Calculated properties

Crystal & Symmetry & System & Functional & Remark & First plasmon energy E$_p$ (best-conducting or mean polarisation) [eV] \\
\hline
Rh$_3$Al$_4$ & R$\bar{3}$m & - & r2SCAN+D4, for the best-conducting or the mean polarisation & above a zero of ε1 at 3.23 eV that is too damped to count & 20.04 \\
Sc$_2$HfN$_3$ & Immm & wavelength: 633, thickness: 10 & PBEsol, for the best-conducting or the mean polarisation & - & 1.96 \\